According to DFT-r2SCAN, TiPd2Cu2 (space group C2/m) has a NN Cu–Cu separation of 2.60 Å and a minimum titanium–palladium bond distance d_min of 2.60 Å. According to DFT-r2SCAN, tetragonal ScMnPd6 (space group P4/mmm) has a formation enthalpy of -0.61 eV/atom. According to r2SCAN+U, rhombohedral FrUBr6 (space group R-3m) has an electron effective mass of 5.00 mₑ. At the DFT-r2SCAN level, Rh5Pd (space group P4/mmm) shows a bulk resistivity times mean free path along the axis where the product is largest of 5.18 ×10⁻¹⁶ Ω m². According to r2SCAN+rVV10, monoclinic SrSe2 (space group C2/c) has a NN Se–Se separation of 2.43 Å and a minimum strontium–selenium bond distance d_min of 3.12 Å. According to DFT-r2SCAN, monoclinic MgAs2Se4 (space group C2/m) has a shear modulus μ of 19.5 GPa, an E-modulus of 48.2 GPa, a Poisson's ratio ν of 0.23, a volumetric mass density of 4.92 g/cm³, an incompressibility K of 25.5 GPa and an elastic anisotropy (universal index) of 1.8. At the DFT-r2SCAN level, alpha-cristobalite SiO2 (space group P4_12_12) shows a formation enthalpy of -3.02 eV/atom. In experiments on it, the formation enthalpy is -909.5 kJ/mol (α-cristobalite, 298 K). According to DFT-r2SCAN, hexagonal perovskite Ba3MgRu2O9 has an elastic constant C11 of 213 GPa, an elastic constant C12 of 74.8 GPa, an elastic constant C13 of 65.0 GPa, an elastic constant C33 of 226 GPa and an elastic constant C44 of 49.0 GPa. According to DFT-r2SCAN, monoclinic HoErO2Se (space group P2_1/m) has an electron DOS effective mass of 1.3 mₑ, an electron effective density of states (Nc) at 300 K of 3.7e+19 cm⁻³, a ΔE to next CB of 0.00 eV, a mh* of 0.83 mₑ, a density-of-states mass md* for holes of 2.6 mₑ and a valence band effective density of states Nv at 300 K of 1e+20 cm⁻³. At the DFT-r2SCAN level, monoclinic NpO(SO4) (space group C2/c) shows a Np-site μ_spin magnitude (incl. SOC) of 2.37 Bohr magnetons and a total spin magnetic moment with spin-orbit coupling of 2.88 μB per formula unit. According to DFT-r2SCAN, cubic Y12Pd6Al (space group Im-3) has an average Bader volume of Y of 20.9 Å3, an average Bader volume of Pd of 31.3 Å3 and an average Bader volume of Al of 46.6 Å3. At the DFT-r2SCAN level, trigonal Mn8Ga4CN3 (space group P-3m1) shows a minimum manganese–carbon bond distance d_min of 2.01 Å, a minimum manganese–nitrogen bond distance d_min of 2.03 Å and a minimum manganese–gallium bond distance d_min of 2.62 Å. At the r2SCAN+rVV10 level, tetragonal LaPdBi2 (space group I4/mmm) shows an absorptive part of the interband relative permittivity at 0.5 eV of 75, an absorptive part of the interband relative permittivity at 0.75 eV of 50, an absorptive part of the interband relative permittivity at 1 eV of 29, an absorptive part of the interband relative permittivity at 1.25 eV of 19, an absorptive part of the interband relative permittivity at 1.5 eV of 15 and an absorptive part of the interband relative permittivity at 2 eV of 15. According to DFT-r2SCAN, hexagonal Co6Ge2P (space group P-62m) has a magnetization M of 0.61 μB per atom. At the DFT-r2SCAN level, tetragonal La2Ir4SnSi3 (space group P-4m2) shows an absorptive part of the interband relative permittivity at 0.5 eV of 28, an absorptive part of the interband relative permittivity at 0.75 eV of 23, an absorptive part of the interband relative permittivity at 1 eV of 41, an absorptive part of the interband relative permittivity at 1.25 eV of 29, an absorptive part of the interband relative permittivity at 1.5 eV of 24 and an absorptive part of the interband relative permittivity at 2 eV of 15. At the DFT-r2SCAN level, trigonal KFeAlH6 (space group P312) shows a minimum iron–hydrogen bond distance d_min of 1.58 Å, a minimum aluminum–hydrogen bond distance d_min of 1.79 Å and a minimum potassium–hydrogen bond distance d_min of 2.49 Å.